Simulation summary

Within PBE+U, the calcium nickel lead oxide CaNi2Pb2O7 [Cmc2_1, #36] is found to have an E_form of -1.6 eV/atom.
delta-NbN was studied in DFT-r2SCAN, where its E_form equals -1.2 eV/atom. Measurements on NbN (phase not stated) find a formation enthalpy of -59 kcal/mol (298 K).
Within DFT-PBE, the thulium iron antimonide TmFe6Sb6 [Cmcm, #63] is found to have an E_form of 0.0 eV/atom.
A freestanding sheet of indium sulfide InS was studied in DFT-r2SCAN, where its E_form equals -0.7 eV/atom.
BaCu2Se2 [I4/mmm] was studied in PET-OMAD-S (machine-learned potential), where its E_form equals -0.9 eV/atom.
the magnesium copper oxide MgCuO2 [Cm, #8] was studied in MACE-MPA-0 (machine-learned potential), where its E_form equals -1.6 eV/atom.
ordered PbSnTe0.5S0.5Se [P4/mmm, #123] was studied in optB88-vdW (remark: doubtful: it includes the strain energy of another functional's geometry), where its E_form equals -0.5 eV/atom.
VRuCN [P6_3mc, #186] was studied in DFT-r2SCAN, where its E_form equals -0.2 eV/atom.
GeSi5C6 [P31m, #157] was studied in PET-OMat-S (machine-learned potential), where its E_form equals -0.1 eV/atom.
Within SCAN, CdP2SnS6 [R-3, #148] (R-3 order with 100% unlike pairs) (remark: doubtful: it includes the strain energy of another functional's geometry) is found to have an E_form of -0.4 eV/atom.
Within DFT-PBEsol, intermetallic Na4PtPd [R-3m, #166] is found to have an E_form of 0.2 eV/atom.
the titanium aluminum carbide TiAl3C3 [P6_3/mmc, #194] was studied in DFT-r2SCAN, where its E_form equals -0.4 eV/atom.